DFT results

formula	symmetry	system	method	result
NbWTi2O8	Pmmm	In substituting for Ti (site 1 of 2), 1 in 6	r2SCAN	density of states within about 0.4 eV of the Fermi level 0.480 states/eV per atom
Si4GeSn3	P3m1	In substituting for Sn (site 1 of 3), 16.7% In	r2SCAN	density of states within about 0.4 eV of the Fermi level 0.144 states/eV per atom
ZrMo2VS8	Pmm2	-	rVV10	density of states within about 0.4 eV of the Fermi level 0.579 states/eV per atom
hexagonal SnIn₄AlMn₆Zr	P6̄m2, no. 187	-	PBEsol	density of states within about 0.4 eV of the Fermi level 1.007 states/eV per atom; spin polarisation near the Fermi level -5.59 %; largest spin moment on one atom 2.294 μB; energy of mixing from ZrMn6AlSn5 and ZrMn6AlIn5 in the P-6m2 structure 17.24 meV/atom
LaAu2Ge2	P4/nmm	neutral La-on-Au antisite (5-fold site), 30-atom cell	SG4	density of states within about 0.4 eV of the Fermi level 0.388 states/eV per atom
orthorhombic Al₆Mn	-	antimony dopant on an aluminum site (Sb_Al) (site 1 of 3), 1 out of 24	HSE06	density of states within about 0.4 eV of the Fermi level 0.198 states/eV per atom
Pt9InSn2	P4/mmm	-	WC	density of states within about 0.4 eV of the Fermi level 0.456 states/eV per atom
tetragonal Rh₃Mn₂Mg	P4/mmm, no. 123	neutral rhodium-on-manganese antisite (Rh_Mn), 24-atom supercell	optB88-vdW	density of states within about 0.4 eV of the Fermi level 0.941 states/eV per atom; spin polarisation near the Fermi level 42.66 %; largest spin moment on one atom 3.369 μB
triclinic Nb₂Y₂C₃	P1̄, no. 2	neutral niobium self-interstitial (Nbᵢ), 35-atom supercell	HSE06	density of states within about 0.4 eV of the Fermi level 0.344 states/eV per atom
trigonal Ti₅NbC₆	P3̄m1, no. 164	-	vdW-DF	density of states within about 0.4 eV of the Fermi level 0.221 states/eV per atom
EuIrAl4Si2	P4/mmm	Zr substituting for Eu, 1 in 4	HISS	density of states within about 0.4 eV of the Fermi level 0.191 states/eV per atom; spin polarisation near the Fermi level 2.99 %; net spin moment of the cell 20.87 μB; largest spin moment on one atom 6.963 μB
AgIn3Sn2S8	R3m	P substituting for Sn (6-fold site), 1 in 4	r2SCAN	density of states within about 0.4 eV of the Fermi level 0.095 states/eV per atom
triclinic Pd₃As	P1, no. 1	phosphorus dopant on an arsenic site (P_As), 1 out of 8	LDA	density of states within about 0.4 eV of the Fermi level 0.446 states/eV per atom
hexagonal Ti₅Ge₃	P6₃/mcm, no. 193	-	TASK	density of states within about 0.4 eV of the Fermi level 0.604 states/eV per atom
hexagonal Sn₃Ti₅	P6₃/mcm, no. 193	lead dopant on a tin site (Pb_Sn), 1 out of 12	PBEsol	density of states within about 0.4 eV of the Fermi level 0.933 states/eV per atom
hexagonal Al₃Au₇	P6₃mc, no. 186	cadmium dopant on an aluminum site (Cd_Al), 1 out of 12	r2SCAN	density of states within about 0.4 eV of the Fermi level 0.267 states/eV per atom